Compound; Symmetry; System; Method; Remark; Result; experimental value
orthorhombic CaTiO3; Pnma; neutral Ti vacancy; r2SCAN; -; vacancy-induced Δμ_tot 0.00 μ_B; -
Rh₄Sc₅Si₁₀; P4/mbm, No. 127; (1 1 0) surface plane; RPBE; on (110), next to Sc; "activation barrier Ea for H₂(ads) dissociation calculated with the RPBE functional 0.14 eV; RPBE transition-state energy for H₂ dissociation -0.01 eV"; -
NbS3-I; P-1; -; r²SCAN+rVV10; -; calculated minimum direct band gap 0.77 eV; NbS3 (type II, P21/m): band gap = 0.38 eV (Peierls gap 2Δ of the charge-density-wave state)
SiTa₂; Fddd, No. 70; (1 3 1) surface plane; r2SCAN; -; electron work function 4.5 eV; -
frohbergite (FeTe₂); -; -; r2SCAN; -; "density ρ 8.13 g/cm^3; energy relative to the most stable decomposition products 22 meV per atom; cohesive energy Ec 3.13 eV atom⁻¹"; density = 8.067 g/cm³ (frohbergite, calculated from X-ray cell), cohesive energy = 3.02 eV per atom (atomization enthalpy at 298 K, from formation enthalpy)
BaGa2Te2Se2; Cccm; (011) surface; r²SCAN+rVV10; -; surface energy σ 0.3 J/m²; -
NbO₄₈Si₁₅Zn₁₆; P1, No. 1; -; r2SCAN; the magnetic order is undecided; magnetization M 0.0 μ_B/atom; -
HgO₄W; C2/c, No. 15; -; r2SCAN; -; "hole polaron level depth (ε_pol − E_VBM) 0.66 eV; hole self-trapping energy 0.07 eV; STH level depth on oxygen 0.66 eV"; -
AlIr₂Y₂; Immm, No. 71; -; LDA; -; "density ρ 10.18 g/cm^3; energy relative to the most stable decomposition products -20 meV per atom; density of states at the Fermi level 0.52 per eV per atom"; -
BeSe₄Zn₃; P4̄3m, No. 215; -; r²SCAN+rVV10; -; K0 71 GPa; -
O₆SrV₂; Pnma, No. 62; -; HSE06; -; calculated electronic band gap 4.3 eV; -
MnTa₂₄W₇; Fmmm, No. 69; isolated Mn solute atom; r2SCAN; -; "dopant heat of solution ΔH_sol 0.24 eV; dopant ΔH_sol at saturation 0.50 eV; dopant relaxation volume -4.9 Å3; Eb (solute–vacancy) 0.30 eV"; -
CaMnSnO4; Imma; neutral O vacancy; r²SCAN+U; -; vacancy-induced Δμ_tot 0.00 μ_B; -
HfMgO₃; R3c, No. 161; -; r2SCAN; -; formation enthalpy -3.4 eV atom⁻¹; -
AlCu₂GaTe₄; I4̄, No. 82; -; r²SCAN+rVV10; -; "density ρ 5.65 g/cm^3; energy relative to the most stable decomposition products 1 meV per atom; cohesive energy Ec 3.49 eV atom⁻¹"; -
Cs2CdSnTe4; I-42m; neutral Te vacancy; r²SCAN+rVV10; -; vacancy-induced Δμ_tot 0.00 μ_B; -